Computed values

compound; space group; system; method; result
Te4As3PS2; Cm, #8; -; rVV10; directionally averaged hole effective mass (harmonic mean) 0.253 mₑ
Mn2UGe2; I4/mmm, #139; under biaxial strain of +1.2% in the (001) plane; MACE-MPA-0 (machine-learned potential); "E(ε) − E(0) 1.721 meV atom⁻¹; mean in-plane stress (negative in compression) 1.369 GPa"